First-principles data

- CaMg9Rh2 (I41/amd): r2SCAN meta-GGA interband ε2 (0.5 eV) 151, interband ε2 (0.75 eV) 81, interband ε2 (1 eV) 38, interband ε2 (1.25 eV) 26, interband ε2 (1.5 eV) 19, interband ε2 (2 eV) 14
- Sr2MgPd2 (C2/m): r2SCAN meta-GGA interband ε2 (3 eV) 6.7, interband ε2 (5 eV) 3.0
- Ti5Si3C (P63/mcm): r2SCAN meta-GGA interband ε2 (3 eV) 15, interband ε2 (5 eV) 10
- Li2Ag2Al (C2/m): r2SCAN meta-GGA interband ε2 (3 eV) 1.7, interband ε2 (5 eV) 4.6
- NiPdSe4 (P2/m): r2SCAN+rVV10 interband ε2 (3 eV) 9.1, interband ε2 (5 eV) 3.2
- black P (Cmce): r2SCAN+rVV10 interband ε2 (0.5 eV) 2.2, interband ε2 (0.75 eV) 1.6, interband ε2 (1 eV) 1.4, interband ε2 (1.25 eV) 1.4, interband ε2 (1.5 eV) 1.5, interband ε2 (2 eV) 3.6
- Y2NiP2 (P63/mmc): r2SCAN meta-GGA interband ε2 (3 eV) 9.2, interband ε2 (5 eV) 8.1
- Ba2NiCuSb2 (P-6m2): r2SCAN+rVV10 interband ε2 (3 eV) 6.7, interband ε2 (5 eV) 6.8
- BaCdBi2 (I4/mmm): r2SCAN+rVV10 interband ε2 (0.5 eV) 6.4, interband ε2 (0.75 eV) 7.3, interband ε2 (1 eV) 4.0, interband ε2 (1.25 eV) 3.5, interband ε2 (1.5 eV) 4.8, interband ε2 (2 eV) 10
- Cu2Au3Zn4 (Immm): r2SCAN meta-GGA interband ε2 (0.5 eV) 118, interband ε2 (0.75 eV) 56, interband ε2 (1 eV) 30, interband ε2 (1.25 eV) 18, interband ε2 (1.5 eV) 11, interband ε2 (2 eV) 6.3
- Y2ScRhGa3Ge2 (Amm2): r2SCAN meta-GGA interband ε2 (0.5 eV) 20, interband ε2 (0.75 eV) 10, interband ε2 (1 eV) 10, interband ε2 (1.25 eV) 20, interband ε2 (1.5 eV) 24, interband ε2 (2 eV) 20
- Ti4TaNi5Sn5 (R3m): r2SCAN meta-GGA interband ε2 (3 eV) 17, interband ε2 (5 eV) 9.3
- Sr2MgSn6 (P-3m1): r2SCAN meta-GGA interband ε2 (0.5 eV) 68, interband ε2 (0.75 eV) 48, interband ε2 (1 eV) 30, interband ε2 (1.25 eV) 24, interband ε2 (1.5 eV) 24, interband ε2 (2 eV) 21
- Ag2TeO4 (Fddd): r2SCAN meta-GGA interband ε2 (0.5 eV) 1.6, interband ε2 (0.75 eV) 1.4, interband ε2 (1 eV) 1.4, interband ε2 (1.25 eV) 1.5, interband ε2 (1.5 eV) 1.7, interband ε2 (2 eV) 2.5
- Nb6WMo5 (Immm): r2SCAN meta-GGA interband ε2 (3 eV) 21, interband ε2 (5 eV) 21
- ReCoB (Pnma): r2SCAN meta-GGA interband ε2 (3 eV) 21, interband ε2 (5 eV) 12
- TaNiAu (C2/m): r2SCAN meta-GGA interband ε2 (3 eV) 20, interband ε2 (5 eV) 12
- Ca2PtSi3 (Fmmm): r2SCAN meta-GGA interband ε2 (3 eV) 11, interband ε2 (5 eV) 5.9
- Mg4NiCu2 (R-3m): r2SCAN meta-GGA interband ε2 (3 eV) 8.6, interband ε2 (5 eV) 3.2
- NiFeCr4S8 (F-43m): r2SCAN meta-GGA interband ε2 (3 eV) 7.1, interband ε2 (5 eV) 6.8
- Ti4W2Si3C3 (C2/c): r2SCAN meta-GGA interband ε2 (3 eV) 15, interband ε2 (5 eV) 13
- D024 HfPd3 (P63/mmc): r2SCAN meta-GGA interband ε2 (3 eV) 25, interband ε2 (5 eV) 9.7
- Cs3Sr(BO3)2 (P-3m1): r2SCAN meta-GGA interband ε2 (0.5 eV) 0.00, interband ε2 (0.75 eV) 0.23, interband ε2 (1 eV) 4.1, interband ε2 (1.25 eV) 1.3, interband ε2 (1.5 eV) 0.76, interband ε2 (2 eV) 0.00
- BaSr2CaCu (P4/mmm): r2SCAN meta-GGA interband ε2 (3 eV) 4.4, interband ε2 (5 eV) 1.9
- HoCu4Ag (F-43m): r2SCAN meta-GGA interband ε2 (0.5 eV) 160, interband ε2 (0.75 eV) 55, interband ε2 (1 eV) 20, interband ε2 (1.25 eV) 9.7, interband ε2 (1.5 eV) 11, interband ε2 (2 eV) 22
- Th2SbN2 (I4/mmm): r2SCAN meta-GGA interband ε2 (3 eV) 4.9, interband ε2 (5 eV) 9.6
- Ag4Al3 (Cm): r2SCAN meta-GGA interband ε2 (0.5 eV) 125, interband ε2 (0.75 eV) 81, interband ε2 (1 eV) 53, interband ε2 (1.25 eV) 39, interband ε2 (1.5 eV) 30, interband ε2 (2 eV) 18
- Hf6GeBi2 (P-62m): r2SCAN meta-GGA interband ε2 (3 eV) 8.2, interband ε2 (5 eV) 8.3
- Ga3Sn2 (R-3m): r2SCAN meta-GGA interband ε2 (3 eV) 4.2, interband ε2 (5 eV) 2.6
- ScMg2Ag3 (P4/mmm): r2SCAN meta-GGA interband ε2 (0.5 eV) 97, interband ε2 (0.75 eV) 41, interband ε2 (1 eV) 20, interband ε2 (1.25 eV) 13, interband ε2 (1.5 eV) 11, interband ε2 (2 eV) 11
- Ta2CTeS (P3m1): r2SCAN+rVV10 interband ε2 (0.5 eV) 48, interband ε2 (0.75 eV) 41, interband ε2 (1 eV) 30, interband ε2 (1.25 eV) 30, interband ε2 (1.5 eV) 17, interband ε2 (2 eV) 11
- marcasite-type NiSb2: r2SCAN meta-GGA interband ε2 (3 eV) 19, interband ε2 (5 eV) 6.5